Simulation summary

| Compound | System | Theory | Remark | Result |
|---|---|---|---|---|
| P-substituted CdTe (F-43m, 1.56% P occupancy on the Te site, 2.3×10²⁰ cm⁻³) | periodic array of neutral dopants, at the undoped r2SCAN+rVV10 lattice, no spin-orbit coupling | LAK on r2SCAN geometries | not checked against measurements | doping-induced valence band edge shift (aligned at the host cores) 0.033 eV; Bloch spectral weight of the VB edge 96 %; percentage contribution of phosphorus to the valence band maximum (VBM) 3.0 %; CBM shift upon doping, with host-core alignment 0.012 eV; spectral weight retained by the conduction band edge 100 %; projection of the CBM state onto P 0.7 % |
| wurtzite CdSe (P6₃mc) with an I-for-Se substitution of 6.25%, 1.1×10²¹ per cm³ | periodic array of neutral dopants, at the undoped r2SCAN+rVV10 lattice, no spin-orbit coupling | LAK on r2SCAN geometries | not checked against measurements | doping-induced valence band edge shift (aligned at the host cores) -0.045 eV; Bloch spectral weight of the VB edge 89 %; percentage contribution of iodine to the valence band maximum (VBM) 0.8 %; CBM shift upon doping, with host-core alignment -0.044 eV; spectral weight retained by the conduction band edge 98 %; projection of the CBM state onto I 1.6 % |
| chlorine-doped 2H-WS<sub>2</sub> (P63/mmc) at a doping concentration of 2.3×10²¹ cm⁻³ (6.25% of S sites) | bulk layered crystal, periodic array of neutral dopants, at the undoped r2SCAN+rVV10 lattice, site symmetry 3m, no spin-orbit coupling | r2SCAN on r2SCAN+rVV10 geometries | not checked against measurements; another form is close in energy, and other methods may prefer it | doping-induced valence band edge shift (aligned at the host cores) -0.071 eV; Bloch spectral weight of the VB edge 97 %; percentage contribution of chlorine to the valence band maximum (VBM) 0.5 %; CBM shift upon doping, with host-core alignment -0.217 eV; spectral weight retained by the conduction band edge 82 %; projection of the CBM state onto Cl 4.3 % |
| N-site-doped AlN (P63mc, [Bi]/([Bi]+[N]) = 2.78%, N_Bi = 1.3×10²¹ cm⁻³) | periodic array of neutral dopants, at the undoped r2SCAN lattice, no spin-orbit coupling | HSE06 on r2SCAN geometries | not checked against measurements | doping-induced valence band edge shift (aligned at the host cores) -0.167 eV; Bloch spectral weight of the VB edge 86 %; percentage contribution of bismuth to the valence band maximum (VBM) 1.1 %; CBM shift upon doping, with host-core alignment -0.122 eV; spectral weight retained by the conduction band edge 84 %; projection of the CBM state onto Bi 0.9 % |
| heavily phosphorus-doped β-Ga<sub>2</sub>O<sub>3</sub> (C2/m) with dopants occupying 4.17% of the gallium sites (1.6×10²¹ atoms/cm³) | periodic array of neutral dopants, site beside 4 O, at the undoped r2SCAN lattice, site symmetry m, no spin-orbit coupling | TASK on r2SCAN geometries | not checked against measurements; another form is close in energy, and other methods may prefer it | doping-induced valence band edge shift (aligned at the host cores) 0.019 eV; Bloch spectral weight of the VB edge 77 %; percentage contribution of phosphorus to the valence band maximum (VBM) 0.2 % |
| 2H-MoS2 (P63/mmc) with Se on 1% of the S sites (3.7×10²⁰ cm⁻³) | bulk layered crystal, periodic array of neutral dopants, at the undoped r2SCAN+rVV10 lattice, no spin-orbit coupling | LAK on r2SCAN+rVV10 geometries | not checked against measurements | doping-induced valence band edge shift (aligned at the host cores) -0.001 eV; Bloch spectral weight of the VB edge 100 %; percentage contribution of selenium to the valence band maximum (VBM) 0.3 %; CBM shift upon doping, with host-core alignment -0.004 eV; spectral weight retained by the conduction band edge 100 %; projection of the CBM state onto Se 0.4 % |
| cubic BN (F-43m) with O/(O+N) = 3.12% (2.7×10²¹ cm⁻³) | periodic array of neutral dopants, at the undoped r2SCAN lattice, no spin-orbit coupling | LAK on r2SCAN geometries | not checked against measurements | doping-induced valence band edge shift (aligned at the host cores) -0.121 eV; Bloch spectral weight of the VB edge 99 %; percentage contribution of oxygen to the valence band maximum (VBM) 1.7 %; CBM shift upon doping, with host-core alignment -0.161 eV; spectral weight retained by the conduction band edge 97 %; projection of the CBM state onto O 2.4 % |
| N-substituted InAs (F-43m, 3.12% N occupancy on the As site, 5.6×10²⁰ cm⁻³) | periodic array of neutral dopants, at the undoped r2SCAN+rVV10 lattice, no spin-orbit coupling | TASK on r2SCAN geometries | not checked against measurements | doping-induced valence band edge shift (aligned at the host cores) -0.030 eV; Bloch spectral weight of the VB edge 96 %; percentage contribution of nitrogen to the valence band maximum (VBM) 1.3 %; CBM shift upon doping, with host-core alignment -0.350 eV; spectral weight retained by the conduction band edge 82 %; projection of the CBM state onto N 3.5 % |
| Te-substituted AlAs (F-43m, 1.56% Te occupancy on the As site, 3.4×10²⁰ cm⁻³) | periodic array of neutral dopants, at the undoped r2SCAN lattice, no spin-orbit coupling | HSE06 on r2SCAN geometries | not checked against measurements | doping-induced valence band edge shift (aligned at the host cores) -0.022 eV; Bloch spectral weight of the VB edge 99 %; percentage contribution of tellurium to the valence band maximum (VBM) 1.0 %; CBM shift upon doping, with host-core alignment -0.046 eV; spectral weight retained by the conduction band edge 99 %; projection of the CBM state onto Te 1.6 % |
| cubic BN (F-43m) with Se on 6.25% of the N sites (5.3×10²¹ cm⁻³) | periodic array of neutral dopants, at the undoped r2SCAN lattice, no spin-orbit coupling | r2SCAN | not checked against measurements | doping-induced valence band edge shift (aligned at the host cores) 0.313 eV; Bloch spectral weight of the VB edge 82 %; percentage contribution of selenium to the valence band maximum (VBM) 16 %; CBM shift upon doping, with host-core alignment -0.390 eV; spectral weight retained by the conduction band edge 97 %; projection of the CBM state onto Se 10 % |
| ZnTe (F-43m) with 6.25% of the Te atoms replaced by As (1.1×10²¹ cm⁻³) | periodic array of neutral dopants, at the undoped r2SCAN+rVV10 lattice, no spin-orbit coupling | TASK on r2SCAN geometries | not checked against measurements | doping-induced valence band edge shift (aligned at the host cores) 0.130 eV; Bloch spectral weight of the VB edge 96 %; percentage contribution of arsenic to the valence band maximum (VBM) 7.0 %; CBM shift upon doping, with host-core alignment 0.039 eV; spectral weight retained by the conduction band edge 99 %; projection of the CBM state onto As 3.4 % |
| MgZnO<sub>2</sub> in space group Pmc2₁ with 3.12% Nb substitution on the Zn sublattice, 6.6×10²⁰ cm⁻³ | ordered alloy, periodic array of neutral dopants, at the undoped r2SCAN lattice, no spin-orbit coupling | r2SCAN | not checked against measurements | doping-induced valence band edge shift (aligned at the host cores) -0.014 eV; Bloch spectral weight of the VB edge 92 %; percentage contribution of niobium to the valence band maximum (VBM) 0.0 %; VB edge exchange splitting (minority spin minus majority spin) 0.001 eV; CBM shift upon doping, with host-core alignment -0.016 eV; spectral weight retained by the conduction band edge 97 % |
| Y-substituted InSb (F-43m, 3.12% Y occupancy on the In site, 4.5×10²⁰ cm⁻³) | periodic array of neutral dopants, at the undoped r2SCAN+rVV10 lattice, no spin-orbit coupling | r2SCAN | not checked against measurements | doping-induced valence band edge shift (aligned at the host cores) -0.066 eV; Bloch spectral weight of the VB edge 96 %; percentage contribution of yttrium to the valence band maximum (VBM) 2.4 %; CBM shift upon doping, with host-core alignment 0.078 eV; spectral weight retained by the conduction band edge 91 %; projection of the CBM state onto Y 0.3 % |
| Ge-substituted GaP (F-43m, 3.12% Ge occupancy on the P site, 7.7×10²⁰ cm⁻³) | periodic array of neutral dopants, at the undoped r2SCAN lattice, no spin-orbit coupling | HSE06 on r2SCAN geometries | not checked against measurements | doping-induced valence band edge shift (aligned at the host cores) 0.228 eV; Bloch spectral weight of the VB edge 85 %; percentage contribution of germanium to the valence band maximum (VBM) 9.7 %; CBM shift upon doping, with host-core alignment 0.042 eV; spectral weight retained by the conduction band edge 99 %; projection of the CBM state onto Ge 0.6 % |
| Pb-doped In<sub>2</sub>O<sub>3</sub> (Ia-3, 6.25% of In sites substituted, 1.9×10²¹ cm⁻³) | periodic array of neutral dopants, site beside 6 O, at the undoped r2SCAN lattice, site symmetry 2, no spin-orbit coupling | r2SCAN | not checked against measurements; another form is close in energy, and other methods may prefer it; its carriers are neither clearly free nor bound | doping-induced valence band edge shift (aligned at the host cores) -0.051 eV; Bloch spectral weight of the VB edge 99 %; percentage contribution of lead to the valence band maximum (VBM) 0.4 %; VB edge exchange splitting (minority spin minus majority spin) 0.009 eV |
| anatase TiO<sub>2</sub>:Hf (I41/amd) with Hf_Ti on 6.25% of Ti sites, 1.8×10²¹ cm⁻³ | periodic array of neutral dopants, at the undoped r2SCAN lattice, no spin-orbit coupling | HSE06 on r2SCAN geometries | not checked against measurements | doping-induced valence band edge shift (aligned at the host cores) -0.026 eV; Bloch spectral weight of the VB edge 99 %; percentage contribution of hafnium to the valence band maximum (VBM) 0.4 %; CBM shift upon doping, with host-core alignment 0.034 eV; spectral weight retained by the conduction band edge 93 %; projection of the CBM state onto Hf 0.7 % |
| C-substituted BAs (F-43m, 1.56% C occupancy on the B site, 5.7×10²⁰ cm⁻³) | periodic array of neutral dopants, at the undoped r2SCAN lattice, no spin-orbit coupling | HSE06 on r2SCAN geometries | not checked against measurements | doping-induced valence band edge shift (aligned at the host cores) -0.032 eV; Bloch spectral weight of the VB edge 99 %; percentage contribution of carbon to the valence band maximum (VBM) 0.6 %; CBM shift upon doping, with host-core alignment -0.094 eV; spectral weight retained by the conduction band edge 91 %; projection of the CBM state onto C 5.1 % |
| Zn2SnO4 (P4122) with Hf on 6.25% of the Zn sites (1.5×10²¹ cm⁻³) | periodic array of neutral dopants, site beside 6 O, at the undoped r2SCAN lattice, site symmetry 2, no spin-orbit coupling | LAK on r2SCAN geometries | not checked against measurements; another form is close in energy, and other methods may prefer it | doping-induced valence band edge shift (aligned at the host cores) -0.097 eV; Bloch spectral weight of the VB edge 84 %; percentage contribution of hafnium to the valence band maximum (VBM) 0.2 %; CBM shift upon doping, with host-core alignment -0.088 eV; spectral weight retained by the conduction band edge 99 %; projection of the CBM state onto Hf 1.2 % |
| Zn-substituted SiGe (F-43m, 3.12% Zn occupancy on the Si site, 7.3×10²⁰ cm⁻³) | ordered alloy, periodic array of neutral dopants, at the undoped r2SCAN lattice, no spin-orbit coupling | TASK on r2SCAN geometries | not checked against measurements | doping-induced valence band edge shift (aligned at the host cores) 0.280 eV; Bloch spectral weight of the VB edge 84 %; percentage contribution of zinc to the valence band maximum (VBM) 5.8 %; CBM shift upon doping, with host-core alignment 0.091 eV; spectral weight retained by the conduction band edge 98 %; projection of the CBM state onto Zn 0.6 % |
| R3m InGaZnO<sub>4</sub> with 11.1% of the In atoms replaced by P (1.4×10²¹ cm⁻³) | crystal with Ga and Zn in separate layers, periodic array of neutral dopants, at the undoped r2SCAN lattice, site symmetry m, no spin-orbit coupling | TASK on r2SCAN geometries | not checked against measurements; another form is close in energy, and other methods may prefer it | doping-induced valence band edge shift (aligned at the host cores) 0.050 eV; Bloch spectral weight of the VB edge 74 %; percentage contribution of phosphorus to the valence band maximum (VBM) 0.2 % |
| Ge-substituted GaSb (F-43m, 3.12% Ge occupancy on the Ga site, 5.5×10²⁰ cm⁻³) | periodic array of neutral dopants, at the undoped r2SCAN+rVV10 lattice, no spin-orbit coupling | TASK on r2SCAN geometries | not checked against measurements | doping-induced valence band edge shift (aligned at the host cores) -0.032 eV; Bloch spectral weight of the VB edge 100 %; percentage contribution of germanium to the valence band maximum (VBM) 0.6 %; CBM shift upon doping, with host-core alignment -0.104 eV; spectral weight retained by the conduction band edge 97 %; projection of the CBM state onto Ge 5.5 % |
| Sn-substituted GaAs (F-43m, 3.12% Sn occupancy on the As site, 6.9×10²⁰ cm⁻³) | periodic array of neutral dopants, at the undoped r2SCAN lattice, no spin-orbit coupling | HSE06 on r2SCAN geometries | not checked against measurements | doping-induced valence band edge shift (aligned at the host cores) 0.248 eV; Bloch spectral weight of the VB edge 81 %; percentage contribution of tin to the valence band maximum (VBM) 12 %; CBM shift upon doping, with host-core alignment 0.067 eV; spectral weight retained by the conduction band edge 90 %; projection of the CBM state onto Sn 0.4 % |
| Pmc21 MgZnO<sub>2</sub> doped with 1.3×10^21 cm^-3 Nb on Mg sites (6.25% substitution) | ordered alloy, periodic array of neutral dopants, at the undoped r2SCAN lattice, no spin-orbit coupling | TASK on r2SCAN geometries | not checked against measurements | doping-induced valence band edge shift (aligned at the host cores) -0.055 eV; Bloch spectral weight of the VB edge 93 %; percentage contribution of niobium to the valence band maximum (VBM) 0.3 %; VB edge exchange splitting (minority spin minus majority spin) 0.007 eV; CBM shift upon doping, with host-core alignment -0.152 eV; spectral weight retained by the conduction band edge 95 % |
| Zn-doped InAlP<sub>2</sub> (P-4m2, 6.25% of In sites substituted, 6.8×10²⁰ cm⁻³) | ordered alloy, periodic array of neutral dopants, at the undoped r2SCAN lattice, no spin-orbit coupling | HSE06 on r2SCAN geometries | not checked against measurements | doping-induced valence band edge shift (aligned at the host cores) 0.106 eV; Bloch spectral weight of the VB edge 98 %; percentage contribution of zinc to the valence band maximum (VBM) 1.8 %; CBM shift upon doping, with host-core alignment 0.067 eV; spectral weight retained by the conduction band edge 100 %; projection of the CBM state onto Zn 1.1 % |
| Br-doped cubic ZnS (F-43m) with 1.56% of the S sites substituted (4.0×10²⁰ cm⁻³) | periodic array of neutral dopants, at the undoped r2SCAN lattice, no spin-orbit coupling | TASK on r2SCAN geometries | not checked against measurements | doping-induced valence band edge shift (aligned at the host cores) -0.021 eV; Bloch spectral weight of the VB edge 97 %; percentage contribution of bromine to the valence band maximum (VBM) 0.3 %; CBM shift upon doping, with host-core alignment -0.063 eV; spectral weight retained by the conduction band edge 99 %; projection of the CBM state onto Br 0.7 % |
| Cd-substituted SiGe (F-43m, 3.12% Cd occupancy on the Ge site, 7.3×10²⁰ cm⁻³) | ordered alloy, periodic array of neutral dopants, at the undoped r2SCAN lattice, no spin-orbit coupling | TASK on r2SCAN geometries | not checked against measurements | doping-induced valence band edge shift (aligned at the host cores) 0.382 eV; Bloch spectral weight of the VB edge 72 %; percentage contribution of cadmium to the valence band maximum (VBM) 10 %; CBM shift upon doping, with host-core alignment 0.086 eV; spectral weight retained by the conduction band edge 97 %; projection of the CBM state onto Cd 0.9 % |